{"formula": "Zn_Al near the a-Al2O3/a-InGa3Zn2O8 interface", "case": "1.3 Å into the amorphous Al2O3 from interface 2, at a site bonded to 4 O", "xc": "HISS", "remark": "one site in one model; shallow levels aren't counted", "preferred charge state for a Fermi level at the valence band top of amorphous InGa3Zn2O8 [e]": 1, "most stable charge state when EF lies at the CBM of a-InGa3Zn2O8 [e]": -1}